HSEsol run on Cd5ZnTe6 (space group P31m), (10-10) surface, 20.4 Å film finished: calculated smallest direct gap = 1.865 eV
HSEsol run on Ca₂CdAsSb (space group Cmc2₁, no. 36), (100) facet, d_slab = 4.4 Å (remark: doubtful: it includes the strain energy of another functional's geometry) finished: surface energy = 0.73 J/m²